Sr2LuSbO6 [C2/m] (keeping the Sr2LuBiO6 lattice) was studied in r²SCAN (remark: without LO-TO splitting), where its maximum zone-center phonon frequency (no LO-TO splitting) equals 707 1/cm.
MgCdZn2Se2S2 [C2] was studied in HSE, where its wavenumber of the lowest-lying optical phonon at the Brillouin zone centre (negative if imaginary) equals 68.96 1/cm.